Computed values

Ag2SiTe3 (Cc, #9); GGA-PBEsol; D_calc: 5.911 g/cm^3; mean distance to the closest neighbouring atom: 2.590 angstrom; unit cell dimension a: 7.463 angstrom; b-axis lattice constant: 13.29 angstrom; unit-cell parameter c: 7.450 angstrom; conventional-cell β: 107.6 deg
IrPtSi2 (Pmn2_1, #31); SCAN (remark: doubtful: it includes the strain energy of another functional's geometry); formation enthalpy: -0.8 eV/atom
Al4P2AsSb (P-42m); HSE; theoretical bandgap: 1.2 eV
AlN (Fm-3m, #225), under biaxial strain of +1.6% in the (111) plane, other dimensions fixed; PET-MAD-S 1.6 (machine-learned potential); lowest Γ-point phonon frequency excluding acoustic modes (imaginary reported as negative): 399.3 cm⁻¹
Pb2HfTiO6 (Pmm2, #25); r²SCAN+rVV10 (remark: doubtful); directionally averaged hole effective mass (harmonic mean): 0.533 m_0
TaNbC (P3m1, #156); PET-OMat-S (machine-learned potential); volume: 14 Å³/atom
HfSi2O6 (C222, #21); PET-MAD-S 1.6 (machine-learned potential); volume: 17 Å³/atom
Fe4Co3Ni (Cmmm, #65), -0.5% isotropic strain within the (001) plane; DFT-LDA; volume: 11 Å³/atom
YGa3N4 (Pmmm, #47), in the YIn3N4 lattice; GGA-PBEsol; mean distance to the closest neighbouring atom: 2.288 angstrom; mean Ga-site bond distance (CN = 6): 2.331 angstrom
Sb2AlP2As (P3m1, #156); r²SCAN; formation enthalpy: -0.1 eV/atom
Y2InN3 (P-3m1, #164); GW (G0W0 from LDA); theoretical bandgap: 2.2 eV
CdS5 (Pmn2_1, #31); PBE+D3(BJ); formation enthalpy: -0.1 eV/atom